Calculated properties

Q: What does r2SCAN+rVV10 give for the (100) surface of K2CaZr(C2O4)4·8H2O (I-4) (ending in O over O (out of 3 O), C, half a plane of H, C, 2 O (out of 3 O), O, 2 H, 2 O and O, from the bulk band edges)?
A: The ionization potential (IP) is 7.42 eV.

Q: What does r2SCAN+rVV10 on a learned potential's paths give for Se migration by the interstitial mechanism in CdZnSe2 (R3m) (path: the easiest)?
A: The migration barrier is 0.06 eV.

Task: estimate the r2SCAN+rVV10 with HSE06 band edges result for P on the In site (PIn) in wurtzite indium(III) phosphide.
Answer: no. of unpaired e⁻ (charge +2) 0.00, no. of unpaired e⁻ (charge +1) 1 and no. of unpaired e⁻ (charge 0) 0.00

Q: What does r2SCAN give for the (100) face of pyrite-type nickel diphosphide (top layer P, then Ni)?
A: The vertical relaxation of surface phosphorus (negative towards the centre of the slab) is -0.31 Å.